Simulation summary

silver bismuth oxide Ag$_{4}$Bi$_{2}$O$_{5}$ (space group #52) | r2SCAN shifted to the HSE06 gap | long-wavelength index of refraction: 2.45 | high-frequency dielectric constant ε$_{∞}$: 5.99 | refractive index n (λ = 589 nm): 2.61 | long-wavelength birefringence: 0.057 | Δn at 589 nm: 0.073 | Abbe no.: 11